DFT results

| formula | symmetry | case | functional | result |
|---|---|---|---|---|
| CuAgB2S2Se2 | C2 | - | r2SCAN meta-GGA | formation energy per atom -0.2 eV per atom |
| MgInAlO₄ | Imma | - | HSE06 hybrid DFT | calculated lowest direct bandgap 4.356 eV |
| WGeSi | C2/c | - | HSE06 hybrid DFT | calculated band gap 0.0 eV |
| SnPb₂CGe₂ | I4̄m2 | applied [001]–[110] shear of +3.6% | OFR2 | calculated band gap 0.0 eV |